First-principles data

## rock-salt BaPo, temperature: 300, mass of: Ba, mass: 60.0
Boltzmann equation in the hybrid HSE06, with Ba's mass set to 60 results
HSE06 Boltzmann-transport mean phonon thermal conductivity at 300 K with mass substitution on one element: 4.14 W/m-K
largest eigenvalue of the κl tensor at 300 K (Peierls–Boltzmann equation, HSE06, mass of one species rescaled): 4.14 W/m-K
lowest directional κL at 300 K from the HSE06 phonon Boltzmann transport equation with one element's mass modified: 4.14 W/m-K
phonon thermal conductivity anisotropy (highest/lowest direction) at 300 K from the Boltzmann equation in HSE06, with mass substitution on one element: 1.00
average κL without isotope scattering at 300 K (HSE06 BTE, one element's mass modified): 4.14 W/m-K
mean relative phonon linewidth at 300 K (BTE, HSE06, one element's mass changed): 2.26 %

## LaMoN3 in C2/c, temperature: 300, mass of: La, mass: 88.9
Boltzmann equation in the hybrid HSE06, with La's mass set to 88.9 results
HSE06 Boltzmann-transport mean phonon thermal conductivity at 300 K with mass substitution on one element: 3.99 W/m-K
largest eigenvalue of the κl tensor at 300 K (Peierls–Boltzmann equation, HSE06, mass of one species rescaled): 5.57 W/m-K
lowest directional κL at 300 K from the HSE06 phonon Boltzmann transport equation with one element's mass modified: 2.92 W/m-K
phonon thermal conductivity anisotropy (highest/lowest direction) at 300 K from the Boltzmann equation in HSE06, with mass substitution on one element: 1.91
average κL without isotope scattering at 300 K (HSE06 BTE, one element's mass modified): 4.01 W/m-K
mean relative phonon linewidth at 300 K (BTE, HSE06, one element's mass changed): 2.20 %

## Ga4GeO7 in Pmn21, temperature: 300, mass of: Ge, mass: 118.7
Boltzmann equation in the hybrid HSE06, with Ge's mass set to 118.7 results
HSE06 Boltzmann-transport mean phonon thermal conductivity at 300 K with mass substitution on one element: 3.47 W/m-K
largest eigenvalue of the κl tensor at 300 K (Peierls–Boltzmann equation, HSE06, mass of one species rescaled): 3.87 W/m-K
lowest directional κL at 300 K from the HSE06 phonon Boltzmann transport equation with one element's mass modified: 2.70 W/m-K
phonon thermal conductivity anisotropy (highest/lowest direction) at 300 K from the Boltzmann equation in HSE06, with mass substitution on one element: 1.43
average κL without isotope scattering at 300 K (HSE06 BTE, one element's mass modified): 3.50 W/m-K
mean relative phonon linewidth at 300 K (BTE, HSE06, one element's mass changed): 1.88 %

## Cd4OS3 in P-43m, temperature: 300, grain: 20, mass of: S, mass: 79.0
Boltzmann equation in the hybrid HSE06, with S's mass set to 79 results
HSE06 Boltzmann-transport mean phonon thermal conductivity at 300 K with mass substitution on one element: 5.49 W/m-K
largest eigenvalue of the κl tensor at 300 K (Peierls–Boltzmann equation, HSE06, mass of one species rescaled): 5.49 W/m-K
lowest directional κL at 300 K from the HSE06 phonon Boltzmann transport equation with one element's mass modified: 5.49 W/m-K
phonon thermal conductivity anisotropy (highest/lowest direction) at 300 K from the Boltzmann equation in HSE06, with mass substitution on one element: 1.00
average κL without isotope scattering at 300 K (HSE06 BTE, one element's mass modified): 5.55 W/m-K
mean relative phonon linewidth at 300 K (BTE, HSE06, one element's mass changed): 1.91 %

## BaMg2Sb2 in P-3m1, temperature: 300, mass of: Mg, mass: 65.4
Boltzmann equation in the hybrid HSE06, with Mg's mass set to 65.4 results
HSE06 Boltzmann-transport mean phonon thermal conductivity at 300 K with mass substitution on one element: 4.05 W/m-K
largest eigenvalue of the κl tensor at 300 K (Peierls–Boltzmann equation, HSE06, mass of one species rescaled): 4.22 W/m-K
lowest directional κL at 300 K from the HSE06 phonon Boltzmann transport equation with one element's mass modified: 3.70 W/m-K
phonon thermal conductivity anisotropy (highest/lowest direction) at 300 K from the Boltzmann equation in HSE06, with mass substitution on one element: 1.14
average κL without isotope scattering at 300 K (HSE06 BTE, one element's mass modified): 4.10 W/m-K
mean relative phonon linewidth at 300 K (BTE, HSE06, one element's mass changed): 1.09 %

## Sc2TiO5 in Cmc21, temperature: 300, mass of: Ti, mass: 178.0
Boltzmann equation in the hybrid HSE06, with Ti's mass set to 178 results
HSE06 Boltzmann-transport mean phonon thermal conductivity at 300 K with mass substitution on one element: 7.38 W/m-K
largest eigenvalue of the κl tensor at 300 K (Peierls–Boltzmann equation, HSE06, mass of one species rescaled): 9.15 W/m-K
lowest directional κL at 300 K from the HSE06 phonon Boltzmann transport equation with one element's mass modified: 5.98 W/m-K
phonon thermal conductivity anisotropy (highest/lowest direction) at 300 K from the Boltzmann equation in HSE06, with mass substitution on one element: 1.53
average κL without isotope scattering at 300 K (HSE06 BTE, one element's mass modified): 7.42 W/m-K
mean relative phonon linewidth at 300 K (BTE, HSE06, one element's mass changed): 2.40 %

## 3R-LaCuO2, temperature: 300, mass of: Cu, mass: 197.0
Boltzmann equation in the hybrid HSE06, with Cu's mass set to 197 results
HSE06 Boltzmann-transport mean phonon thermal conductivity at 300 K with mass substitution on one element: 14.01 W/m-K
largest eigenvalue of the κl tensor at 300 K (Peierls–Boltzmann equation, HSE06, mass of one species rescaled): 20.82 W/m-K
lowest directional κL at 300 K from the HSE06 phonon Boltzmann transport equation with one element's mass modified: 10.61 W/m-K
phonon thermal conductivity anisotropy (highest/lowest direction) at 300 K from the Boltzmann equation in HSE06, with mass substitution on one element: 1.96
average κL without isotope scattering at 300 K (HSE06 BTE, one element's mass modified): 14.42 W/m-K
mean relative phonon linewidth at 300 K (BTE, HSE06, one element's mass changed): 2.69 %

## Sr2Hf7O16 in R-3, temperature: 300, grain: 20, mass of: Sr, mass: 40.1
Boltzmann equation in the hybrid HSE06, with Sr's mass set to 40.1 results
HSE06 Boltzmann-transport mean phonon thermal conductivity at 300 K with mass substitution on one element: 5.26 W/m-K
largest eigenvalue of the κl tensor at 300 K (Peierls–Boltzmann equation, HSE06, mass of one species rescaled): 5.73 W/m-K
lowest directional κL at 300 K from the HSE06 phonon Boltzmann transport equation with one element's mass modified: 5.03 W/m-K
phonon thermal conductivity anisotropy (highest/lowest direction) at 300 K from the Boltzmann equation in HSE06, with mass substitution on one element: 1.14
average κL without isotope scattering at 300 K (HSE06 BTE, one element's mass modified): 5.27 W/m-K
mean relative phonon linewidth at 300 K (BTE, HSE06, one element's mass changed): 2.32 %

## chalcopyrite MgSiAs2, temperature: 300, mass of: Mg, mass: 65.4
Boltzmann equation in the hybrid HSE06, with Mg's mass set to 65.4 results
HSE06 Boltzmann-transport mean phonon thermal conductivity at 300 K with mass substitution on one element: 12.62 W/m-K
largest eigenvalue of the κl tensor at 300 K (Peierls–Boltzmann equation, HSE06, mass of one species rescaled): 13.03 W/m-K
lowest directional κL at 300 K from the HSE06 phonon Boltzmann transport equation with one element's mass modified: 11.79 W/m-K
phonon thermal conductivity anisotropy (highest/lowest direction) at 300 K from the Boltzmann equation in HSE06, with mass substitution on one element: 1.11
average κL without isotope scattering at 300 K (HSE06 BTE, one element's mass modified): 12.98 W/m-K
mean relative phonon linewidth at 300 K (BTE, HSE06, one element's mass changed): 0.67 %

## stannite-type CuZn2InSe4, temperature: 300, mass of: Se, mass: 32.1
Boltzmann equation in the hybrid HSE06, with Se's mass set to 32.1 results
HSE06 Boltzmann-transport mean phonon thermal conductivity at 300 K with mass substitution on one element: 12.54 W/m-K
largest eigenvalue of the κl tensor at 300 K (Peierls–Boltzmann equation, HSE06, mass of one species rescaled): 12.55 W/m-K
lowest directional κL at 300 K from the HSE06 phonon Boltzmann transport equation with one element's mass modified: 12.52 W/m-K
phonon thermal conductivity anisotropy (highest/lowest direction) at 300 K from the Boltzmann equation in HSE06, with mass substitution on one element: 1.00
average κL without isotope scattering at 300 K (HSE06 BTE, one element's mass modified): 12.75 W/m-K
mean relative phonon linewidth at 300 K (BTE, HSE06, one element's mass changed): 1.31 %

## Ga2Al4O9 in C2/m, temperature: 300, mass of: Ga, mass: 27.0
Boltzmann equation in the hybrid HSE06, with Ga's mass set to 27 results
HSE06 Boltzmann-transport mean phonon thermal conductivity at 300 K with mass substitution on one element: 25.69 W/m-K
largest eigenvalue of the κl tensor at 300 K (Peierls–Boltzmann equation, HSE06, mass of one species rescaled): 30.39 W/m-K
lowest directional κL at 300 K from the HSE06 phonon Boltzmann transport equation with one element's mass modified: 21.26 W/m-K
phonon thermal conductivity anisotropy (highest/lowest direction) at 300 K from the Boltzmann equation in HSE06, with mass substitution on one element: 1.43
average κL without isotope scattering at 300 K (HSE06 BTE, one element's mass modified): 25.77 W/m-K
mean relative phonon linewidth at 300 K (BTE, HSE06, one element's mass changed): 0.84 %

## MgZn4O5 in Cmc21, temperature: 300, mass of: Mg, mass: 65.4
Boltzmann equation in the hybrid HSE06, with Mg's mass set to 65.4 results
HSE06 Boltzmann-transport mean phonon thermal conductivity at 300 K with mass substitution on one element: 43.18 W/m-K
largest eigenvalue of the κl tensor at 300 K (Peierls–Boltzmann equation, HSE06, mass of one species rescaled): 49.46 W/m-K
lowest directional κL at 300 K from the HSE06 phonon Boltzmann transport equation with one element's mass modified: 37.16 W/m-K
phonon thermal conductivity anisotropy (highest/lowest direction) at 300 K from the Boltzmann equation in HSE06, with mass substitution on one element: 1.33
average κL without isotope scattering at 300 K (HSE06 BTE, one element's mass modified): 47.42 W/m-K
mean relative phonon linewidth at 300 K (BTE, HSE06, one element's mass changed): 0.84 %

## Al4SnO8 in C2/m, temperature: 300, mass of: Al, mass: 114.8
Boltzmann equation in the hybrid HSE06, with Al's mass set to 114.8 results
HSE06 Boltzmann-transport mean phonon thermal conductivity at 300 K with mass substitution on one element: 16.46 W/m-K
largest eigenvalue of the κl tensor at 300 K (Peierls–Boltzmann equation, HSE06, mass of one species rescaled): 23.97 W/m-K
lowest directional κL at 300 K from the HSE06 phonon Boltzmann transport equation with one element's mass modified: 10.54 W/m-K
phonon thermal conductivity anisotropy (highest/lowest direction) at 300 K from the Boltzmann equation in HSE06, with mass substitution on one element: 2.27
average κL without isotope scattering at 300 K (HSE06 BTE, one element's mass modified): 16.57 W/m-K
mean relative phonon linewidth at 300 K (BTE, HSE06, one element's mass changed): 1.12 %

## Mg3WN4 in Pmn21, temperature: 300, mass of: W, mass: 28.1
Boltzmann equation in the hybrid HSE06, with W's mass set to 28.1 results
HSE06 Boltzmann-transport mean phonon thermal conductivity at 300 K with mass substitution on one element: 42.41 W/m-K
largest eigenvalue of the κl tensor at 300 K (Peierls–Boltzmann equation, HSE06, mass of one species rescaled): 45.55 W/m-K
lowest directional κL at 300 K from the HSE06 phonon Boltzmann transport equation with one element's mass modified: 38.37 W/m-K
phonon thermal conductivity anisotropy (highest/lowest direction) at 300 K from the Boltzmann equation in HSE06, with mass substitution on one element: 1.19
average κL without isotope scattering at 300 K (HSE06 BTE, one element's mass modified): 44.74 W/m-K
mean relative phonon linewidth at 300 K (BTE, HSE06, one element's mass changed): 0.60 %

## Ca2Hf7O16 in R-3, temperature: 300, grain: 20, mass of: Ca, mass: 87.6
Boltzmann equation in the hybrid HSE06, with Ca's mass set to 87.6 results
HSE06 Boltzmann-transport mean phonon thermal conductivity at 300 K with mass substitution on one element: 4.28 W/m-K
largest eigenvalue of the κl tensor at 300 K (Peierls–Boltzmann equation, HSE06, mass of one species rescaled): 4.35 W/m-K
lowest directional κL at 300 K from the HSE06 phonon Boltzmann transport equation with one element's mass modified: 4.13 W/m-K
phonon thermal conductivity anisotropy (highest/lowest direction) at 300 K from the Boltzmann equation in HSE06, with mass substitution on one element: 1.05
average κL without isotope scattering at 300 K (HSE06 BTE, one element's mass modified): 4.29 W/m-K
mean relative phonon linewidth at 300 K (BTE, HSE06, one element's mass changed): 2.98 %